compound; symmetry; case; method; remark; result
InGaZnO4; P2/m; W on In's site, Ga and Zn ordered in rows, charge +2, spin 1/2, on the In site with 6 O at a mean 2.19 Å, about Ci symmetry, nucleus: Ga with 5 O at 1.86 to 2.11 Å, 3.64 Å from the atom with the most spin, mean of 2 alike; hybrid DFT (HSE06); sensitive to the k-mesh; "quadrupole coupling eQVzz/h of ⁶⁹Ga 21.8 MHz; field-gradient asymmetry η 0.05; net spin on the atom (in its Voronoi cell) 0.003 electrons; net s spin on the atom (in its PAW sphere) 0.002 electrons; net p spin on the atom (in its PAW sphere) 0.002 electrons"
HCl* to Cl* + H* step over Si-terminated CoSi₂(111) pre-covered by N at 5.4 per nm²; -; 1.12 nm² cell; optB88-vdW//rev-vdW-DF2; "not checked against measurements; the surface itself rearranges; the layer rearranges into a lower form than its reference; an adsorbed state may be short-lived; only a state on top of the layer, and a chemisorbed one may have been missed; may include a further rebuilding of the surface; the layer is metastable"; reaction energy (each species adsorbed separately) -1.02 eV
RhSi; Pnma, orthorhombic; Wᵢ; PBEsol on r2SCAN geometries; "not checked against measurements; it pushes an atom of Rh off its site"; solution energy (against bulk W) 4.72 eV
reaction Co(acac)2* → Co(acac)* + acac* on Al/Co-terminated CoAl(110); -; acac: acetylacetonate; harmonic transition-state theory on optB88-vdW//rev-vdW-DF2; the same calculation in rev-vdW-DF2 missed its lab check on barriers; log10 of the reaction probability per collision from the gas (300 °C) 0.0
splitting of surface-bound SiH₂Cl₂ into adsorbed SiHCl₂ and one hydrogen adatom on the silicon-terminated (10-12) face of NbSi₂ precovered with 9.1 chlorine atoms per square nanometer; -; 1.53 nm² cell; optB88-vdW//rev-vdW-DF2; "the same calculation in rev-vdW-DF2 missed its lab check on clean surfaces' barriers; the surface itself rearranges; the layer rearranges into a higher form than its reference, and a lower one may exist; the layer rearranges into a lower form than its reference; the layer has a lower arrangement that the search missed; counts from the reactant's rearranged layer; the top may be too high, as its layer is in a higher form than the reactant's; the search may have missed a lower arrangement of the layer; may include a further rebuilding of the surface; the barrier may be far too high, as the top wasn't joined to the reactant; no saddle, as the path falls straight to the products"; energy of the proposed path's top above the separately adsorbed products 1.43 eV
monoclinic ZrO₂; P2₁/c, monoclinic; F_O-F_O, charge +1, spin 1/2, on the O site with 3 Zr at a mean 2.09 Å and the O site with 3 Zr at a mean 2.09 Å, about C1 symmetry, nucleus: Zr with 7 O at 2.07 to 2.30 Å, 3.33 Å from the atom with the most spin; PBEsol on HSE06 geometries; not checked against measurements; quadrupole coupling eQVzz/h of ⁹¹Zr -20.3 MHz
W_4 on clean rutile TiO₂(110); -; lowest form found, unreacted with the surface; r2SCAN+rVV10; "this method missed its lab check; depends on the slab's thickness"; "energy per atom relative to the bulk metal 2.82 eV; binding energy per atom against free atoms (positive if bound) 5.53 eV"
corundum (Al₂O₃); -; Cuᵢ-Ga_Al, charge 0, spin 1/2, about C3 symmetry, nucleus: Al with 6 O at 1.85 to 2.00 Å, 2.79 Å from the atom with the most spin, mean of 3 alike; r2SCAN on HSE06 geometries; this charge is never the stable one; "quadrupole coupling eQVzz/h of ²⁷Al -3.75 MHz; net spin on the atom (in its Voronoi cell) -0.001 electrons"
H:Si₀.₅Ge₀.₅(100)-2×1 with both atoms of every dimer singly H-terminated; -; gain peak (mostly the antisymmetric deformation of CH3 bonded to N) in the infrared difference spectrum (after less before, reacting groups only, field normal to the surface, 20 cm-1 line width) of the step Si-H* + Hf(NEtMe)4 → Si-Hf(NEtMe)3* + HNEtMe, 1.2 nm² cell; r2SCAN+rVV10; "not checked against measurements; one random arrangement of the alloy; the product may have lower forms"; infrared intensity gained (per cell, as that of one line of the same height) 8.9 km/mol
Rh growth on the Rh(211) surface by thermal ALD with Rh(EtCp)(cod)/O₂ cycles; -; doses: 10 Pa for 2 s then 100 Pa for 10 s, with 5 s purges, cod: 1,5-cyclooctadiene; a mean-field microkinetic model on optB88-vdW//rev-vdW-DF2 (worse than guessing on published processes); "this model missed its lab check; depends on steps whose barriers are unknown; every site acts as a step edge in the model; the precursor already loosens a ligand as it lands; the model has no sink for the precursor's carbon, so any that stays limits growth; crowding rests on a rough rule; saturation is unsure, as dense layers rebuild the surface"; lowest temperature of the ALD window (scanned from 50 to 400 °C) 200 °C
hydroxylated (101) face of α-cristobalite SiO₂ with 4.9 OH nm⁻² present as single silanols; -; "band of the bend of OH bonded to Si (mixed with the Si-O stretch of OH bonded to Si; motion of the slab's own bonds; 2 modes per cell) at the reacting site before the step O-HfI3* + H2O → O-HfI2(OH)* + HI (earlier: HfI4 binds at O-H and loses I as HI), 1.6 nm² cell"; rev-vdW-DF2; such values missed their lab check in r2SCAN+rVV10; harmonic wavenumber (intensity-weighted mean) 852 cm-1
OSG network (SiCOH) of composition Si₂₂C₂₂O₃₃H₆₆ with as many CH3 groups as silicon atoms; -; reaction Si-CH3 + CH3OH → Si-OCH3 + CH4 of one molecule with one Si-CH3 bond, at one 1.85 Å bond picked for a low transition state, with the attacked Si bonded to 2 O and 2 C, and the leaving C to 3 H and 1 Si at angles of 111°, 111° and 112° to the bond, with the molecule beside it, before it reacts; r2SCAN+rVV10; the glass is a bond-switching model; "Bader charge of the attacked Si 3.04 e; Bader charge of the leaving C -0.75 e; Bader charge of the molecule's O -1.19 e; Bader charge of the transferred H 0.61 e"
CuAl₂; I4/mcm, tetragonal; randomly distributed substitutional Mg on Al sites, 11.9 per 100 lattice sites, or 18% of the Al sites, atoms at rest, averaged over directions; LDA + Kubo-Greenwood on PBEsol geometries; -; "residual resistivity 19.4 μΩ cm; residual resistivity per defect concentration 1.6 μΩ cm per % of sites"
extra O atom at an interstitial site near the amorphous HfO₂/amorphous InGaZn₄O₇ interface; -; 4.0 Å into the amorphous InGaZn4O7 from interface 2, bonded to 1 O at charge +2, bonded to 4 Zn at charge -2; TASK; "one site in one model; not converged with the cell's size; the same calculation in HSE06 missed its lab check"; "effective correlation energy U (charge +1) 0.15 eV; effective correlation energy U (charge 0) 0.14 eV"
clean Si(100)-p(2×2) surface with asymmetric dimers; -; N atom (bonded to H, C and Si, and to Si of the surface) of intact adsorbed SiH2(NHtBu)2, coverage 0.42 per nm²; HSE06 ΔSCF on r2SCAN+rVV10 geometries; "its lab check passed, but had no case like this; at best metastable, as a reacted form is lower"; core-level N 1s binding energy (from the vacuum level of the adsorbate-free surface, calibrated to one measured line) 404.72 eV
*CH₃CCH₂ → *CH₂CCH₂ + *H on NiAl(100) (Al-terminated); -; -; RPBE//rev-vdW-DF2; not checked against measurements; reaction energy (each species adsorbed separately) -0.32 eV
a free-standing (010) film of 4 cation layers cut from polar orthorhombic (Pca21) HfO2; -; polar axis c, with 2 × (O replaced by 2 F) on each face per 26 Å² cell; HSE06 on r2SCAN+rVV10 geometries; "not checked against measurements; it may have no barrier to the lower form; only metastable"; "surface energy (mean of both faces, relative to the crystal and free HF and H2O at 0 K) -0.93 J/m2; energy relative to the bulk monoclinic (P21/c) phase and free HF and H2O at 0 K -309.3 meV per cation"
IrO2; P42/mnm; dissolved Os, rich limits set by the pure elements or spontaneous vacancies, ignoring other compounds; PBEsol on r2SCAN geometries; the same calculation in r2SCAN missed its lab check; "equilibrium activation energy of diffusion by Ir vacancies, from its most stable site (Ir-rich) 7.64 eV; equilibrium activation energy of diffusion by Ir vacancies, from its most stable site (O-rich) 4.98 eV"
the aqueous oxidation of the Si-Si bond of SiH2(OH)-SiH3 (a cluster model of silicon) by ClO⁻; -; 3 further explicit waters, etchant at 1 mol/L, one-step oxidation; LC-ωPBE-D3(BJ)/SMD//B3LYP-D4; "this method missed its lab check; the change with temperature is unreliable; only the oxidant's O transfer was searched, and its Cl transfer may be much faster"; log10 of the Eyring rate per bond in s⁻¹ (80 °C, 1 mol/L of etchant) 4.8
isolated Ag adatom on Au(111) at an A step (square microfacet); -; -; transition-state theory on PBEsol with r2SCAN+rVV10's prefactor; the same calculation in r2SCAN+rVV10 missed its lab check on barriers; "rate per path of hopping on the terrace (25 °C) 1.7e+10 s⁻¹; rate per path of hopping on the terrace (100 °C) 4.1e+10 s⁻¹"
Ni; -; migration of the Sn_Ni–V_Ni pair, path: the lowest for long-range travel; RPBE; -; migration barrier 1.19 eV
pristine (111) facet of Pt; -; ordered monolayer of the carboxylic acid C19H38O2 (R-COOH → RCOO* + ½ H2, R = octadecyl); BEEF-vdW on rev-vdW-DF2 geometries; this kind of calculation missed its lab check; packing density with the lowest energy per molecule (out of 3.75, 4.28 and 5) 4.28 molecules/nm²
zinc-blende GaP; F-43m; N on P's site next to a vacancy of P, charge +1, atom: N with 4 Ga at 1.96 to 2.09 Å, part of the defect; r2SCAN ΔSCF; "such values missed their lab check; one k-point can split like atoms by about 0.3 eV"; "core-level N 1s binding-energy shift (relative to N on P's site at charge 0) 0.43 eV; initial-state part of the N 1s shift (relative to N on P's site at charge 0) 0.45 eV; final-state (screening) part of the N 1s shift (relative to N on P's site at charge 0) -0.02 eV"
interstitial hydrogen near the HfSiO₄/Si(001) heterointerface; -; 3.7 Å into the Si from interface 1, the upper (001) face of Si against HfSiO4, bonded to 2 Si at charge +1, bonded to 1 Si at charge -1; hybrid DFT (HSE06); "one site in one model; one charge is only metastable; its depth differs with its charge; this method missed its lab check"; "transition level above valence band of Si (0/-1) -0.02 eV; transition level below conduction band of Si (0/-1) 1.15 eV; transition level above valence band of amorphous HfSiO4 (0/-1) 2.77 eV; transition level below conduction band of amorphous HfSiO4 (0/-1) 3.13 eV"
amorphous Ga-Zn oxide (Ga:Zn = 5:1); -; "Ga atom (bonded to 4 O; 3.05 Å from the defect) at two interstitial H from a split H2 (charge 0; as one H on metal and a hydroxyl; the metals nearest to either H are Ga at 1.6 Å, Ga at 2.4 Å, Ga at 2.5 Å, Zn at 2.8 Å and Ga at 3.0 Å)"; LAK on r2SCAN geometries; "such values missed their lab check; a learned potential made the glass"; quadrupole coupling C_Q of ⁷¹Ga 13.7 MHz
aqueous Si(SiH₃)₃–F + H2O reaction (Si–F cleavage, cluster model of Si following a halogen etch); -; 6 further explicit waters, in pure water, associative path; LC-ωPBE-D3(BJ)/SMD//B3LYP-D4; "this method missed its lab check; no saddle was found, so a constrained structure stands in for it"; Gibbs energy of the second transition state relative to the separated reactants (Si-F breaks, 25 °C) 58.0 kJ/mol
polar Pca2₁ Hf₀.₂₅Zr₀.₇₅O₂ containing Y on 6.25% of cation sites together with compensating O-site vacancies on 1.56% of O sites; -; stress-free, one quasi-random Zr23Hf7Y2O63 cell, lowest unconstrained path found for polarization reversal in 32 formula units; r2SCAN+rVV10; not checked against measurements; switching barrier 31.7 meV per formula unit
GaN(0001) with three Cl for every four top Ga atoms; -; one impact of a neutral 15 eV Ar atom, incident along the normal, aimed at a point 0.1 Å from the highest atom, which is Cl, on a line that passes 0.13 Å from Cl 2.1 Å above the top and 0.40 Å from Ga at the top, slab at 0 K; r2SCAN molecular dynamics; "not checked against measurements; the total energy wasn't well conserved; one trajectory, not a mean"; "kinetic energy of the reflected Ar 2.03 eV; share of its energy that the reflected Ar keeps 13.6 %"
polar Pca2₁ ZrO₂ containing Zn on 3.12% of cation sites together with compensating O-site vacancies on 1.56% of O sites; -; (111) film at 0% biaxial strain, one quasi-random Zr31ZnO63 cell, uniform polarization reversal with the polar and spacer layers swapping roles; r2SCAN+rVV10; -; "mean travel of the anions relative to the cations 0.545 Å; effective charge of an anion over its travel -1.97 e"
MoSi₂; I4/mmm, tetragonal; Mg_Si; DFT (r2SCAN); "not checked against measurements; may not be converged with the cell's size"; solution energy (against bulk Mg and bulk Si) 1.26 eV
acac_ad + NH₃_ad → Hacac_ad + NH₂_ad on the (100) surface of Ir; -; Hacac: acetylacetone (enol), acac: acetylacetonate; r2SCAN+rVV10//rev-vdW-DF2; not checked against measurements; reaction energy (each species adsorbed separately) -0.27 eV
TiSi₂; Fddd, orthorhombic; randomly distributed substitutional Hf on Ti sites, 6.2 per 100 lattice sites, or 19% of the Ti sites; r2SCAN on PBEsol geometries; -; "rough share of the projected density of states at the Fermi level (on Ti) 71 %; rough share of the projected density of states at the Fermi level (on Si) 19 %; rough share of the projected density of states at the Fermi level (on Hf) 10 %"